DFT results

r²SCAN run on Se3 Zr2 (P3̄1c) (remark: metallic, and in good metals electrons carry most of the heat) finished: bulk over shear modulus = 1.56, longitudinal sound speed = 4.65 km/s, transverse sound speed = 2.73 km/s, mean sound speed = 3.03 km/s, Debye temperature = 314 K, minimum lattice thermal conductivity = 0.68 W/(m K)